- reaction Ru(Me-amd)2(CO)2* → Ru(CH3NC(CH3)NCH2)(Me-amd)(CO)2* + H* on Ru(0001) precovered with 23.9 B per nm², 1.59 nm² cell, Me-amd: N,N'-dimethylacetamidinate: r²SCAN+rVV10//rev-vdW-DF2 (remark: the same calculation in rev-vdW-DF2 missed its lab check on clean surfaces' barriers; the saddle has no imaginary mode on a rigid slab; the surface itself rearranges; the search may have missed a lower arrangement of the layer; the clean surface was searched harder than the layer; it binds differently on the clean surface) transition-state energy relative to that on the clean surface, both referenced to the gas phase 2.78 eV